With r2SCAN, we obtain for In2IrSr (Cmcm, No. 63) an enthalpy of formation of -0.53 eV per atom.
With rev-vdW-DF2, we obtain for Pb2Se3 (C2/m, No. 12) (NM calculation) an enthalpy of formation of -0.34 eV per atom.
Calculations on Ga4Sr3O9 (Cmm2, No. 35) with r2SCAN0 yield an enthalpy of formation of -2.57 eV per atom.
Calculations on Cu3SiTe4 (I-42m, No. 121) with r2SCAN yield an enthalpy of formation of -0.14 eV per atom.
Calculations on Ga2Co3Mn3 (R3m, No. 160) with r2SCAN yield an enthalpy of formation of -0.25 eV per atom.
Calculations on YZnAsO (P4/nmm) with HSE06 yield an enthalpy of formation of -1.96 eV per atom.
With r2SCAN+rVV10, we obtain for PbPr2Se4 (I-42d) an enthalpy of formation of -1.76 eV per atom.
With HSE06, we obtain for SnTl4S4 (P21/c, No. 14) an enthalpy of formation of -0.45 eV per atom.
Calculations on half-Heusler CoNbSb with PBEsol yield an enthalpy of formation of -0.26 eV per atom.
Calculations on Zn2TaN3 (Cmc21) with r2SCAN+rVV10 yield an enthalpy of formation of -0.72 eV per atom.
With r2SCAN, we obtain for Rh5LaAs2 (Immm, No. 71) an enthalpy of formation of -0.70 eV per atom.
Calculations on Rb2Se2O5 (C2221, No. 20) with HSE06+D3 yield an enthalpy of formation of -1.32 eV per atom.